Calculated properties

transition-state theory on r²SCAN+rVV10 (no better than guessing on published processes) run on bare Ru(0001) versus amorphous HfO2 with 6.7 OH per nm², initial uptake of (cyclopentadienyl)tris(dimethylamido)hafnium with no inhibitor, precursor at 10 Pa (remark: this method missed its lab check on sticking probabilities; first steps on ideal surfaces, not a film's selectivity; one patch of a glass that a learned potential made; this approach missed its lab check on selectivity; uptake on Ru(0001) may be too high) finished: log10 of the uptake selectivity for Ru(0001) over HfO2 (ratio of rates) at 150 °C = 0.0, log10 of the uptake selectivity for Ru(0001) over HfO2 (ratio of rates) at 250 °C = 0.0, log10 of the uptake selectivity for Ru(0001) over HfO2 (ratio of rates) at 350 °C = 0.0